DFT results

r²SCAN predicts that UIn3 [Pm-3m] (remark: metallic, and in good metals electrons carry most of the heat) has a bulk over shear modulus of 1.58, a longitudinal sound speed of 3.62 km/s, a transverse sound speed of 2.12 km/s, a mean sound speed of 2.35 km/s, a Debye temperature of 240 K and a minimum lattice thermal conductivity of 0.51 W/(m K). Experimentally, it has a Debye temperature of 174 K (AuCu3 type, powder, 0 K, calorimetric, approximate, not corrected for antiferromagnetic contribution, low-temperature specific heat).
r²SCAN predicts that hexagonal Sn₃Rh₉Y₃Ge₂ [P6̄2m] has a plasma frequency of 2.40 eV, a rms Fermi velocity of 4.21 ×10⁵ m/s, a resistivity times mean free path of 38.8 ×10⁻¹⁶ Ω m², a lowest plasma frequency of 1.54 eV, a highest plasma frequency of 3.55 eV and a resistivity times mean free path along best axis of 18.4 ×10⁻¹⁶ Ω m².
r2SCAN+rVV10 gives monoclinic TlNaK₂Cl₆ [P2₁/c] a mean Bader basin volume (K) of 21.1 Å³, a mean Bader basin volume (Na) of 8.9 Å³, a mean Bader basin volume (Tl) of 17.4 Å³ and a mean Bader basin volume (Cl) of 33.4 Å³.
r²SCAN predicts that tetragonal In₂Pt₉Ti [P4/mmm] has an electrons per atom (filled shells, In 5p) of 2.1 and a band centre from the Fermi level (filled shells, In 5p) of -4.76 eV.
r²SCAN gives tetragonal PdIrLaP₂ [P4/nmm] a states at Fermi level with spin-orbit coupling of 0.35 per eV per atom.
r²SCAN gives HfGa12 [Im-3] a colour CIELAB (L*) of 92, a colour CIELAB (a*) of 0.00, a colour CIELAB (b*) of 0.00 and a colour CIELAB (C*) of 0.00.
r²SCAN gives monoclinic PdIrLa₂ [P2₁/m] a volume of 24.8 Å³/atom.
r²SCAN predicts that orthorhombic TaCr₃Ag₂S₈ [P222₁] has a sizes of spin moments (with spin-orbit coupling, Cr) of 2.78 μB and a net spin moment (with spin-orbit coupling) of 8.95 μB per formula unit.
r²SCAN gives Co4Zn5 [I4/mmm] a computed band gap of 0.00 eV.
HSE predicts that Ba3Mn2IrO9 [R-3m] has a computed band gap of 1.52 eV.
r²SCAN gives Ba2Ag5Ga4 [C2/m] a states at the Fermi level of 0.46 per eV per atom.
r2SCAN+rVV10 gives C3H6Cl4CuN2O [P21/c] a hole mass (along c) of 1.1 m_e.